We ran r2SCAN+rVV10 on ScCs₃F₆ [P4/mnc] and found that its total magnetic moment per atom is 0.00 Bohr magnetons per atom.
When the (110) facet of BeGeN₂ [Pna2₁] is calculated with r2SCAN+rVV10 (remark: may be polar), the E_surf is 2.49 J m⁻².
When Mn₃Rb₂S₄ [Ibam] is calculated with hybrid DFT (HSE06), the calculated minimum direct energy gap is 3.61 eV.
When WMnMg₂O₆ [R3] is calculated with hybrid DFT (HSE06), the maximum local magnetic moment is 4.11 μ_B, the spontaneous magnetization is 0.00 T and the ferromagnetic stabilization energy relative to the lowest competing magnetic order is -6 meV per magnetic atom.
We ran r2SCAN+DMFT at 600 K with J = 0.5 eV, paramagnetic on orthorhombic NiYO₃ (j: 0.5, double counting: following, bands: r2scan, kelvin: 600) and found that its paramagnetic DMFT band gap is 0.0 eV, its largest screened local moment along one axis from paramagnetic DMFT is 0.44 μ_B and its largest DMFT instantaneous local moment m_inst along the spin quantisation axis is 1.25 μ_B.
When NbZr₃Se₈ [R3̄m] is calculated with r2SCAN+rVV10, the calculated band gap is 0.00 eV.
When the (011) surface of CeHf7O16 [P1] is calculated with DFT (r2SCAN), the E_surf is 1.32 J m⁻².
We ran diffusion Monte Carlo on cohesion (with LDA's fixed nodes, against r2SCAN) on larnite (Ca₂SiO₄) and found that its ΔE_coh (DMC − DFT) is -0.07 eV per atom.
When RhMn₃As₄ [Pm] is calculated with DFT (r2SCAN), the formation energy per atom is -0.37 eV per atom.
When Ag₄LiF₅ [I4] is calculated with hybrid DFT (HSE06), the calculated band gap is 1.67 eV.
We ran DFT (r2SCAN) on D03 Co₃Fe and found that its maximum local magnetic moment is 2.94 μ_B, its spontaneous magnetization is 2.24 T, its magnitude of the spin polarization at the Fermi level is 71 % and its ferromagnetic stabilization energy relative to the lowest competing magnetic order is 290 meV per magnetic atom.
We ran hybrid DFT (HSE06) on CaAs₂P [P1̄] and found that its calculated band gap is 0.00 eV.
When Rh₃Ru₂FeSc₂B₂ [Pbam] is calculated with DFT (r2SCAN), the bulk elastic modulus is 217 GPa.
We ran DFT (r2SCAN) on the (10-12) surface of Ti2SnO6 [P-31m] and found that its E_surf is 1.02 J m⁻².
When SnZnSrSe₄ [Ama2] is calculated with r2SCAN+rVV10, the modulus of rigidity is 20 GPa and the elastic modulus is 50 GPa.
When the (111) facet of TaZrN₃ [Ibca] is calculated with DFT (r2SCAN), the ionization potential (IP) is 5.48 eV.